DFT results

Formula  Case  Method  Remark  C_Q(²H) [MHz]  Electric field gradient asymmetry parameter
glassy InGaZnO₄  H atom (of a hydroxyl; nearest O at 0.986 and 1.79 Å; its O has Zn at 1.94 Å (which has 4 O), In at 2.14 Å (6 O), Zn at 2.14 Å (5 O)) at interstitial H (charge +1; as a hydroxyl; nearest metals In at 2.4 Å, Zn at 2.5 Å, Zn at 2.6 Å, In at 2.6 Å and Ga at 2.7 Å)  HSE06 on r2SCAN geometries  such values missed their lab check, which had only other elements; a learned potential made the glass  0.228  0.09
amorphous In-Ga-O with In:Ga = 3:1  H atom (of a hydroxyl; nearest O at 0.969 and 2.38 Å; its O has Ga at 1.92 Å (which has 4 O), Ga at 2.22 Å (5 O), In at 2.47 Å (4 O)) at interstitial H (charge -1; as a hydroxyl; nearest metals Ga at 2.4 Å, Ga at 2.5 Å, In at 2.7 Å, Ga at 2.8 Å and In at 3.0 Å)  HSE06 on r2SCAN geometries  such values missed their lab check, which had only other elements; a learned potential made the glass; it may ionize in a larger cell; metals trap two of the electrons, and in HSE06 such forms are almost never as stable as charge +1; includes a lasting rearrangement of the glass  0.296  0.01
non-crystalline In–Ga–Zn oxide with [In]:[Ga]:[Zn] = 1:1:2  H atom (of a hydroxyl; nearest O at 0.996 and 1.70 Å; its O has Zn at 1.95 Å (which has 4 O), Zn at 2.13 Å (4 O), In at 2.22 Å (6 O)) at interstitial H (charge -1; as a hydroxyl; nearest metals Zn at 2.3 Å, Zn at 2.4 Å, In at 2.5 Å, Ga at 2.6 Å and Ga at 2.8 Å)  r²SCAN  such values missed their lab check, which had only other elements; a learned potential made the glass; it may ionize in a larger cell; metals trap two of the electrons, and in HSE06 such forms are almost never as stable as charge +1  0.199  0.06
amorphous Ga-Zn-O with Ga:Zn = 1:2  H atom (of a hydroxyl; nearest O at 0.970 and 2.52 Å; its O has Ga at 1.92 Å (which has 4 O), Zn at 2.08 Å (4 O), Zn at 2.22 Å (5 O)) at interstitial H (charge +1; as a hydroxyl; nearest metals Ga at 2.4 Å, Zn at 2.5 Å, Zn at 2.6 Å, Ga at 2.8 Å and Zn at 3.1 Å)  LAK on r2SCAN geometries  such values missed their lab check, which had only other elements; a learned potential made the glass  0.289  0.03
non-crystalline In–Ga–Zn oxide with [In]:[Ga]:[Zn] = 2:2:1  H atom (neighbours Ga at 1.66 Å (which has 4 O), Zn at 1.81 Å (4 O); nearest O at 2.34 and 2.38 Å) at interstitial H (charge -1; as H on metal; nearest metals Ga at 1.7 Å, Zn at 1.8 Å, Zn at 2.7 Å, Ga at 3.0 Å and Ga at 3.1 Å)  HSE06 on r2SCAN geometries  such values missed their lab check, which had only other elements; a learned potential made the glass; usually not the lowest form at this charge  0.048  0.61